With PBE+D3(BJ), we obtain for In3B5As8 in Pm a DOS near EF (about ±0.4 eV) of 0.255 states/eV per atom.
With GGA-PBE, we obtain for TaSeS in P-6m2 (remark: doubtful) a DOS near EF (about ±0.4 eV) of 0.628 states/eV per atom.